Calculated properties

| compound | symmetry | theory | electronic density of states near the Fermi level (within about 0.4 eV) [states/eV per atom] | highest Γ-point phonon frequency of the simulation cell [cm⁻¹] | ScRh2Si2–ScCu2Si2 mixing energy (I4/mmm endmembers as reference) [meV per atom] |
|---|---|---|---|---|---|
| ScCuRhSi2 | F222 | r2SCAN meta-GGA | 0.536 | 491.5 | 45.66 |